Simulation summary

compound; symmetry; method; result
Bi2SrBaCs2; No. 11; r2SCAN+rVV10; "calculated density 5.31 g/cc; decomposition energy (negative if stable) 4 meV per atom; E_coh per atom 2.72 eV per atom"
W4Na3O13; No. 139; r2SCAN+U; mean atomic volume 12.1 Å³/atom